{"compound": "orthorhombic SnGeSeTe", "space_group": "#31", "system": "-1% uniaxial strain along [001]", "method": "HSE06@PBE", "calculated band-gap energy [eV]": 0.54}
{"compound": "VTa2NbO8", "space_group": "Pmmm", "method": "PBE+U", "calculated band-gap energy [eV]": 0.00}